Simulation summary

CoCp2 adsorbed on Si(111), with one H on each top Si atom (molecularly adsorbed at 0.87 per nm²) was studied in rev-vdW-DF2//r2SCAN+rVV10 (remark: not checked against measurements; the gap nearly closes, so it's sensitive to the cell and method), where its adsorption energy, negative when adsorption is favourable equals -0.46 eV. adsorbed NH3 on Rh(111) was studied in rev-vdW-DF2 (remark: this method missed its lab check), where its surface binding energy of the adsorbate, Eb (negative if bound) equals -1.14 eV. Within RPBE//rev-vdW-DF2, the Si2H6 adsorbate on a tetragonal MoSi2(112) slab with Si termination and a pre-existing Mo adlayer of 19.4 atoms nm⁻² (slab cell with a surface area of 1.24 nm²) (remark: the same calculation in rev-vdW-DF2 missed its lab check on clean surfaces; the surface itself rearranges; the layer rearranges into a lower form than its reference; an adsorbed state may be short-lived; it may split as it lands) is found to have a surface binding energy of the adsorbate, Eb (negative if bound) of -2.70 eV. Si(nPr)(OMe)3 adsorbed on α-cristobalite SiO2(101) with 4.9 single silanols per nm² (molecularly adsorbed at 0.61 per nm²) was studied in rev-vdW-DF2//r2SCAN+rVV10 (remark: the same calculation in r2SCAN+rVV10 missed its lab check), where its adsorption energy, negative when adsorption is favourable equals -1.00 eV. Within RPBE-D3//r2SCAN+rVV10, HfCp(NMe2)3 adsorbed on Si0.5Ge0.5(100)-(2×1), with one Cl on each dimer atom (coverage 0.82 per nm², intact) (remark: not checked against measurements; the gap nearly closes, so it's sensitive to the cell and method; one random arrangement of the alloy) is found to have an adsorption energy, negative when adsorption is favourable of -0.57 eV. Within HSE06-D3//r2SCAN+rVV10, H2S adsorbed on GaN(10-10), with one F on each top Ga and one H on each top N (molecularly adsorbed at 1.01 per nm²) (remark: not checked against measurements) is found to have an adsorption energy, negative when adsorption is favourable of -0.55 eV. Within r2SCAN+rVV10, NH3/a-InGaZnO4, clean amorphous surface (molecularly adsorbed at 0.86 per nm²) (remark: not checked against measurements; one small patch, and a learned potential made the glass) is found to have an adsorption energy, negative when adsorption is favourable of -1.65 eV. RhH(PF3)4 adsorbed on Si-terminated MnP-type RhSi(011) (axes b < a < c) was studied in RPBE//rev-vdW-DF2 (remark: the same calculation in rev-vdW-DF2 missed its lab check), where its surface binding energy of the adsorbate, Eb (negative if bound) equals 0.37 eV and its ΔE_form (ref. Rh(s), HF(g), PH3(g), H2(g)) equals -5.24 eV. MeSH adsorbed on fluorinated α-Al2O3(0001), with 15.3 bridging F per nm² (molecularly adsorbed at 0.73 per nm²) was studied in rev-vdW-DF2//r2SCAN+rVV10 (remark: not checked against measurements), where its adsorption energy, negative when adsorption is favourable equals -0.20 eV. HfCp2Cl2 adsorbed on Mo(110), with half a layer of O in threefold hollows (2×1) (molecularly adsorbed at 0.89 per nm²) was studied in rev-vdW-DF2 (remark: not checked against measurements), where its adsorption energy, negative when adsorption is favourable equals -1.56 eV. Within rev-vdW-DF2, CF4/H(1 ML, fcc)/Ru(0001) (molecularly adsorbed at 0.99 per nm²) (remark: not checked against measurements) is found to have an adsorption energy, negative when adsorption is favourable of -0.16 eV. AlMe3 adsorbed on AlN(10-10), with one F on each top Al and one H on each top N (molecularly adsorbed at 1.08 per nm²) was studied in rev-vdW-DF2//r2SCAN+rVV10 (remark: not checked against measurements; counts from the monomer, though the vapour can be largely dimers), where its adsorption energy, negative when adsorption is favourable equals -0.75 eV. Within optB88-vdW//rev-vdW-DF2, NbCl4* on Si-terminated NbSi2(10-12) (remark: the same calculation in rev-vdW-DF2 missed its lab check) is found to have a surface binding energy of the adsorbate, Eb (negative if bound) of -2.73 eV and a formation energy relative to Nb(s), HCl(g) and H2(g) of -5.44 eV. adsorbed C6H6 on Ir(211) was studied in r2SCAN+rVV10//rev-vdW-DF2 (remark: the same calculation in rev-vdW-DF2 missed its lab check), where its surface binding energy of the adsorbate, Eb (negative if bound) equals -3.14 eV and its reaction energy of formation from gaseous CH4 and gaseous H2 equals 4.13 eV. CF4/β-Si3N4(0001) with 6.0 NH2 and 6.0 NH per nm² (molecularly adsorbed at 0.67 per nm²) was studied in r2SCAN+rVV10 (remark: not checked against measurements), where its adsorption energy, negative when adsorption is favourable equals -0.22 eV. Within rev-vdW-DF2//r2SCAN+rVV10, SiCl4/a-HfO2, clean amorphous surface (molecularly adsorbed at 0.84 per nm²) (remark: not checked against measurements; one small patch, and a learned potential made the glass; at best metastable, as a reacted form is lower in r2SCAN+rVV10) is found to have an adsorption energy, negative when adsorption is favourable of -1.26 eV.